Calculated properties

- Al$_{4}$P$_{2}$AsSb [#160], neutral arsenic antisite on the aluminum site (As$_{Al}$) (next to 4 P), 32-atom cell, from the pure elements: WC (remark: doubtful: it includes the strain energy of another functional's geometry) ΔE$_{f}$ 2.31 eV
- HfTiSi2 [P21/m], under -0.8% of biaxial strain in the (001) plane (on the ordered crystal's own axes): GGA-PBEsol (remark: doubtful: the average over energy may be far from the value at the Fermi level itself, and can even change the other way) density of states within about 0.4 eV of the Fermi energy 0.353 states/eV per atom
- FeSb$_{2}$, (010) thin film, about 13 Å thick, with As for the outermost Sb: GGA-PBEsol magnetization M 0.19 μ_B/atom
- ordered Zr$_{0.5}$Ti$_{0.5}$N(110) surface [#123], 8.8 Å film: BLYP theoretical electronic band gap 0.00 eV
- ordered CdS$_{0.5}$Se$_{0.5}$ [#156], arsenic on the sulfur site (As$_{S}$), 1 in 9: GGA-PBE (remark: doubtful) total spin magnetic moment of the cell 0.240 μB, largest atomic spin magnetic moment 0.045 μB
- thortveitite-type Y$_{2}$Si$_{2}$O$_{7}$(110) surface, 16.3 Å film: GGA-PBE ionization potential 6.31 eV
- ordered Bi$_{2}$Se$_{0.5}$S$_{0.5}$ [#164]: PBE+D3 density of states within about 0.4 eV of the Fermi energy 0.418 states/eV per atom
- Al3BP4 [Cm], (010) surface, 5.6 Å film: GGA-PBE electron affinity 4.78 eV
- InGaAlAs3 [P1], neutral In-on-Ga antisite (site 2 of 2), 24-atom cell, from the pure elements: GGA-PBE ΔE$_{f}$ 0.27 eV
- ordered PtGe$_{0.5}$Si$_{0.5}$, (001) thin film, about 11 Å thick (on the ordered crystal's own axes): HSEsol theoretical electronic band gap 0.00 eV
- BiScSeTe$_{2}$, neutral tellurium monovacancy (V$_{Te}$) (next to 1 Bi and 2 Sc) in a sheet, 20-atom cell, from the pure elements: GGA-PBEsol ΔE$_{f}$ 2.03 eV
- Hf$_{2}$N$_{2}$S [#194]: SevenNet-l3i5 (machine-learned potential) Hill shear modulus 62.53 GPa, E$_{VRH}$ 166.6 GPa, elastic stiffness c11 266.9 GPa, elastic stiffness c12 158.7 GPa, elastic stiffness c13 101.8 GPa, elastic stiffness c33 245.5 GPa
- Ta$_{2}$CAl [#166]: GGA-PBEsol a 3.079 Å, unit cell dimension c 21.10 Å, density 11.53 g/cm^3, mean nearest-neighbor separation 2.344 Å, minimum interatomic distance 2.158 Å [lab value: Ta2CAl (P63/mmc): density 11.82 g/cm³ (theoretical density from lattice parameters)]
- ScPdSb [#44], neutral palladium monovacancy (V$_{Pd}$), under +0.75% of biaxial strain in the (110) plane (on the ordered crystal's own axes), 24-atom cell, from the pure elements: DFT-LDA (remark: doubtful: it includes the strain energy of another functional's geometry) ΔE$_{f}$ 2.06 eV
- Au$_{5}$CuSn$_{6}$ [#164]: PET-OMAD-S (machine-learned potential) volume 21.7 A^3/atom
- hexagonal WSi$_{2}$ [#180], manganese on the tungsten site (Mn$_{W}$), 1 in 9: optB88-vdW (remark: doubtful: it includes the strain energy of another functional's geometry) substitutional energy 0.27 eV
- InAlAsSb [Pmm2], neutral Sb-on-Al antisite, 32-atom cell, from the pure elements: PET-OMat-S (machine-learned potential) ΔE$_{f}$ 1.48 eV
- HfNiGeSi(010) surface [#11], 5.5 Å film: GGA-PBEsol mean nearest-neighbor separation 2.378 Å, extent of the slab's atomic coordinates along the surface normal 3.671 Å, minimum interatomic distance 2.236 Å
- Hf2CS [R-3m], neutral Hf-on-S antisite, 28-atom cell, from the pure elements: GGA-PBE ΔE$_{f}$ 7.99 eV
- ullmannite NiSbS(001) surface, 11.9 Å film: MACE-MPA-0 (machine-learned potential) surface energy γ 0.52 J m⁻²
- ferroelectric LiTaO$_{3}$ [#161]: GGA-PBEsol theoretical electronic band gap 3.70 eV [lab value: band gap 4.7 eV]
- CoNiSi2 [Pmm2]: GGA-PBE density of states within about 0.2 eV of the Fermi energy 0.370 states/eV per atom, Fermi velocity averaged over the Fermi surface 3.928 10⁵ m/s, spin polarisation in the vicinity of the Fermi level -30.11 %, largest atomic spin magnetic moment 0.351 μB
- PdNiGeSi [P21/m], (001) surface, 12.0 Å film: PET-OMat-S (machine-learned potential) surface energy γ 1.07 J m⁻²
- tetragonal BaTiO3 [P4mm], neutral Ti vacancy, 40-atom cell: GGA-PBEsol mean outward relaxation of the nearest neighbours around the defect 0.179 Å, largest atomic shift in the host crystal 0.240 Å
- BaSrZrTiO$_{6}$ [#216]: r²SCAN formation energy per atom -3.50 eV atom⁻¹
- ordered Sn$_{0.5}$Ge$_{0.5}$Se [#26], free-standing 2D crystal, 2 layers: PBE0@PBE theoretical minimum direct band gap 1.864 eV
- Li2TaSbO6 [R-3]: PW91 electron effective mass 0.62 m_e
- MgZnSn$_{2}$O$_{6}$ [#26]: SevenNet-0 (machine-learned potential) formation energy per atom -1.79 eV atom⁻¹
- TaMoS$_{3}$Se [#156], phosphorus on the sulfur site (P$_{S}$) (site 1 of 3), 1 in 12: rev-vdW-DF2 density of states within about 0.4 eV of the Fermi energy 0.383 states/eV per atom
- Na$_{4}$ZrCO$_{6}$ [#5]: GGA-PBE volume 14.8 A^3/atom
- CuPt-ordered GaAlAs2 [R3m]: MACE-MPA-0 (machine-learned potential) volume 23.5 A^3/atom
- AlCu(11$\bar{2}$0) surface [#187], 9.7 Å film: DFT-LDA (remark: doubtful: it includes the strain energy of another functional's geometry) surface energy γ 1.30 J m⁻²